Calculated properties

When the (110) bcc columbium surface (7.0 Å film) is calculated with DFT (PBE), the electronic density of states near the Fermi level (within about 0.2 eV) is 1.339 states/eV per atom.
We ran DFT (PBEsol) on the (11-20) surface of WC-type NbN [P-6m2] (8.8 Å film) and found that its E$_{vac}$ − E$_F$ is 4.1 eV. As measured, NbN (phase not stated) has a work function of 3.92 eV.
We ran DFT (PBEsol) on the (010) surface of Si2C [C2221] (7.3 Å film) (remark: doubtful: the cells may differ in a second way, such as a distortion that only some of them made, so their differences needn't come from the stated change) and found that its electronic density of states near the Fermi level (within about 0.2 eV) is 0.226 states/eV per atom.
When the (11$\bar{2}$0) Ga2 In1 Sb3 surface [P3m1] (6.6 Å film) is calculated with revPBE+D3, the E$_{vac}$ − E$_{CBM}$ is 4.3 eV.
When the (110) surface of Fe2RhCo [P4/mmm] (8.2 Å film) is calculated with DFT (PBE), the electronic density of states near the Fermi level (within about 0.2 eV) is 0.739 states/eV per atom, the DOS spin polarization near E$_F$ is -55.98 % and the largest on-site spin moment is 3.022 μB.
We ran PBE+D3(BJ) on the (110) surface of antifluorite Mg2Sn [Fm-3m] (11.9 Å film) (remark: doubtful: it includes the strain energy of another functional's geometry) and found that its specific surface energy is 0.8 J/m2.
We ran DFT (PBE) on a neutral Cu interstitial in Si3CGe2 [P3m1] (24-atom cell, from the pure elements) (remark: doubtful: it includes the strain energy of another functional's geometry) and found that its defect formation energy is 1.3 eV.
When a neutral tellurium-on-bismuth antisite defect in a sheet of Bi1 Sb1 Te3 (20-atom cell, from the pure elements) is calculated with MACE-MPA-0 (machine-learned potential), the defect formation energy is 1.1 eV.